First-principles data

At the DFT-PBEsol level, BaMnFeAs2 (I-4m2) (remark: doubtful) shows a bulk modulus B0 of 53 GPa.
At the r2SCAN+D3(BJ) level, a two-dimensional structure of PdSe6I2 (P-1) (3L) shows an electron affinity of 4.77 eV.
At the DFT-r2SCAN level, the (11-20) facet of ScTaN2 (P6_3/mmc) (thickness t = 6.1 Å) (remark: doubtful: the gap is so narrow that the bands may be crossed or inverted) shows a theoretical Eg^dir of 0.045 eV.
According to DFT-PBEsol, the (11-20) facet of NiAuSn6 (R-3) (thickness t = 12.7 Å) has a DOS within ~0.2 eV of EF of 0.462 states/eV per atom.
At the r2SCAN+D3(BJ)-ATM level, a neutral V_Nb center in ZrTa2NbN4 (P-6m2) (32 atoms per supercell, pure elements as reference) shows a defect formation energy of 2.52 eV.
At the DFT-r2SCAN level, the (010) facet of In2GaSb3 (Imm2) (thickness t = 20.3 Å) shows an avg. NN distance rNN of 2.727 Å, a geometric slab thickness excluding atomic radii of 18.54 Å and a closest atom–atom distance of 2.658 Å.
At the DFT-r2SCAN level, a Cu_Mn center in MoMnFeAl (P4mm) (1 out of 8) shows a substitution energy of 0.39 eV.
According to DFT-r2SCAN, Sc8C2N2SeS3 (C2/m) has a ρ of 4.033 g cm⁻³, an avg. NN distance rNN of 2.390 Å, an a-axis length of 11.89 Å, a lattice constant b of 6.868 Å, a c of 7.124 Å and a lattice angle β of the conventional cell of 123.8 deg.